Crystal; Case; Functional; Remark; Result
a-In–Ga–Zn–O with cation ratio In:Ga:Zn = 5:1:3; "O atom (of a hydroxyl; neighbours In at 2.16 Å (which has 6 O), In at 2.17 Å (6 O), In at 2.38 Å (5 O); H at 1.003 Å; 1.0 Å from the defect) at interstitial H (charge +1; as a hydroxyl; nearest metals Zn at 2.4 Å, In at 2.7 Å, In at 2.9 Å, In at 2.9 Å and In at 2.9 Å), broadening width 1 eV, energies corrected to reproduce the experimental peak in ZnO"; r2SCAN with a full core hole; "not checked against measurements; a learned potential made the glass; includes a lasting rearrangement of the glass"; "O K-edge absorption cross section at the 1st of 3 peaks 0.69 Mb; O K-edge XAS peak cross-section (peak 2 of 3) 1.28 Mb; O K-edge XANES intensity at the top of peak 3 of 3 (as a cross section) 0.47 Mb"
low-density a-InGaZnO4 model with ρ = 5.53 g·cm⁻³; O atom (neighbours Ga at 1.89 Å (which has 4 O), In at 2.10 Å (5 O), In at 2.11 Å (6 O)), undefected host, quenched structure no. 2, broadening width 1 eV, energies corrected to reproduce the experimental peak in ZnO; r2SCAN with half a core hole; "not checked against measurements; a learned potential made the glass"; "O K-edge absorption cross section at the 1st of 4 peaks 0.84 Mb; O K-edge XAS peak cross-section (peak 2 of 4) 1.08 Mb; O K-edge XANES intensity at the top of peak 3 of 4 (as a cross section) 0.98 Mb; O K-edge NEXAFS peak height (absolute cross section, 4th of 4 peaks) 0.41 Mb"
amorphous In-Ga-Zn oxide (In:Ga:Zn = 1:3:6); O atom (neighbours Ga at 1.79 Å (which has 4 O), Ga at 1.82 Å (4 O), Zn at 2.34 Å (5 O)), defect-free, quenched sample 2, 1 eV broadening, energy scale calibrated to ZnO's measured peak; r2SCAN with a full core hole; "not checked against measurements; a learned potential made the glass"; "O K-edge absorption cross section at the 1st of 3 peaks 0.96 Mb; O K-edge XAS peak cross-section (peak 2 of 3) 0.63 Mb; O K-edge XANES intensity at the top of peak 3 of 3 (as a cross section) 0.46 Mb"
amorphous In-Zn oxide (In:Zn = 1:1); O atom (neighbours In at 2.12 Å (which has 6 O), In at 2.13 Å (6 O), In at 2.15 Å (6 O), In at 2.57 Å (5 O)), defect-free, quenched sample 2, 1 eV broadening, energy scale calibrated to ZnO's measured peak; LAK with a full core hole on r2SCAN geometries; "not checked against measurements; a learned potential made the glass"; "O K-edge absorption cross section at the 1st of 2 peaks 0.92 Mb; O K-edge XAS peak cross-section (peak 2 of 2) 0.93 Mb"
amorphous In-Ga mixed oxide with a molar In-to-Ga ratio of 1:1; "O atom (neighbours Ga at 1.81 Å (which has 4 O), Ga at 1.83 Å (4 O), In at 2.19 Å (6 O); 1.63 Å from the defect) at an O vacancy (charge +2; the missing O was bonded to 1 In and 3 Ga; nearest metals In at 2.0 Å, Ga at 2.3 Å, Ga at 2.5 Å, Ga at 2.6 Å and Ga at 2.9 Å), broadening width 1 eV, energies corrected to reproduce the experimental peak in ZnO"; r2SCAN with a full core hole; "not checked against measurements; a learned potential made the glass"; "O K-edge absorption cross section at the 1st of 6 peaks 0.96 Mb; O K-edge XAS peak cross-section (peak 2 of 6) 0.90 Mb; O K-edge XANES intensity at the top of peak 3 of 6 (as a cross section) 0.82 Mb; O K-edge NEXAFS peak height (absolute cross section, 4th of 6 peaks) 0.56 Mb; O K-edge NEXAFS peak height (absolute cross section, 5th of 6 peaks) 0.52 Mb; O K-edge NEXAFS peak height (absolute cross section, 6th of 6 peaks) 0.53 Mb"
a-In–Ga–Zn–O with cation ratio In:Ga:Zn = 5:1:6; O atom (neighbours Zn at 1.98 Å (which has 4 O), In at 2.03 Å (4 O), In at 2.31 Å (7 O), In at 2.35 Å (6 O)), undefected host, quenched structure no. 2, broadening width 1 eV, energies corrected to reproduce the experimental peak in ZnO; r2SCAN with a full core hole; "not checked against measurements; a learned potential made the glass"; "O K-edge absorption cross section at the 1st of 3 peaks 0.84 Mb; O K-edge XAS peak cross-section (peak 2 of 3) 0.70 Mb; O K-edge XANES intensity at the top of peak 3 of 3 (as a cross section) 0.41 Mb"
Ga2O3 in the amorphous phase; O atom (neighbours Ga at 1.84 Å (which has 4 O), Ga at 1.95 Å (5 O), Ga at 1.99 Å (6 O)), undefected host, quenched structure no. 1, broadening width 1 eV, energies corrected to reproduce the experimental peak in ZnO; LAK with a full core hole on r2SCAN geometries; "not checked against measurements; a learned potential made the glass"; "O K-edge absorption cross section at the 1st of 2 peaks 1.07 Mb; O K-edge XAS peak cross-section (peak 2 of 2) 0.99 Mb"
a-In–Ga–Zn–O with cation ratio In:Ga:Zn = 3:1:1; "O atom (of a hydroxyl; neighbours In at 2.24 Å (which has 5 O), In at 2.33 Å (6 O), In at 2.37 Å (6 O), Zn at 2.49 Å (5 O); H at 0.972 Å; 0.97 Å from the defect) at interstitial H (charge +1; as a hydroxyl; nearest metals Zn at 2.5 Å, In at 2.7 Å, Zn at 2.7 Å, In at 2.8 Å and Zn at 2.8 Å), broadening width 1 eV, energies corrected to reproduce the experimental peak in ZnO"; r2SCAN with half a core hole; "not checked against measurements; a learned potential made the glass"; "O K-edge absorption cross section at the 1st of 4 peaks 0.90 Mb; O K-edge XAS peak cross-section (peak 2 of 4) 1.14 Mb; O K-edge XANES intensity at the top of peak 3 of 4 (as a cross section) 1.07 Mb; O K-edge NEXAFS peak height (absolute cross section, 4th of 4 peaks) 0.53 Mb"
a-In–Ga–Zn–O with cation ratio In:Ga:Zn = 3:1:2; O atom (neighbours Zn at 1.97 Å (which has 4 O), In at 2.10 Å (6 O), In at 2.16 Å (5 O), In at 2.31 Å (5 O)), undefected host, quenched structure no. 1, broadening width 1 eV, energies corrected to reproduce the experimental peak in ZnO; r2SCAN with a full core hole; "not checked against measurements; a learned potential made the glass"; "O K-edge absorption cross section at the 1st of 4 peaks 1.05 Mb; O K-edge XAS peak cross-section (peak 2 of 4) 0.69 Mb; O K-edge XANES intensity at the top of peak 3 of 4 (as a cross section) 0.78 Mb; O K-edge NEXAFS peak height (absolute cross section, 4th of 4 peaks) 0.37 Mb"
amorphous In-Ga-Zn oxide (In:Ga:Zn = 2:1:1); O atom (neighbours Ga at 1.82 Å (which has 4 O), In at 2.11 Å (5 O), In at 2.23 Å (6 O)), defect-free, quenched sample 1, 1 eV broadening, energy scale calibrated to ZnO's measured peak; LAK with a full core hole on r2SCAN geometries; "not checked against measurements; a learned potential made the glass"; "O K-edge absorption cross section at the 1st of 2 peaks 0.95 Mb; O K-edge XAS peak cross-section (peak 2 of 2) 0.84 Mb"